Formula  Space group  Method  Result
GaZn2Cu3  #65  DFT (r2SCAN)  enthalpy of formation -0.1 eV/atom
Pt3MoSi4  #62  DFT (r2SCAN)  450 nm reflectance 45 %; 550 nm reflectance 43 %; 633 nm reflectance 44 %; 650 nm reflectance 43 %
CrCaP2O7  #2  r2SCAN+U  me* at 16° from a 1.5 m_0; effective electron mass along a direction 24° from [010] 2.0 m_0; electron effective mass along a direction 3° from the reciprocal axis c* 35 m_0
baryte (barium sulphate)  -  GW (G₀W₀@r2SCAN)  computed band gap Eg 9.6 eV
Al8Cu3La3  #71  DFT (r2SCAN)  CIELAB lightness L* 82; a* value 1; b* value -2; C* 2
Pd7Te  Fm-3m  DFT (r2SCAN)  computed band gap Eg 0.0 eV
C17H17ClN2O3  #2  r2SCAN+rVV10  enthalpy of formation -0.2 eV/atom
CoFeB  #62  DFT (r2SCAN)  stiffness coefficient c11 385 GPa; stiffness coefficient c12 196 GPa; stiffness coefficient c13 142 GPa; stiffness coefficient c22 328 GPa; stiffness coefficient c23 193 GPa; stiffness coefficient c33 432 GPa
Fr5I2Cl3  #12  r2SCAN+rVV10  mean atoms-in-molecules (AIM) basin volume for Fr 46.0 Å³; mean atoms-in-molecules (AIM) basin volume for I 62.3 Å³; mean atoms-in-molecules (AIM) basin volume for Cl 39.7 Å³
Au2PdF6  #2  r2SCAN+rVV10  computed minimum direct band gap with spin-orbit coupling 0.63 eV
C14H13Cl2NO3  #2  r2SCAN+rVV10  avg. Bader charge (C) 0.21 e; avg. Bader charge (H) 0.11 e; avg. Bader charge (O) -1.05 e; avg. Bader charge (N) -0.68 e; avg. Bader charge (Cl) -0.24 e
FeCo5  Cmmm  DFT (r2SCAN)  enthalpy of formation -0.1 eV/atom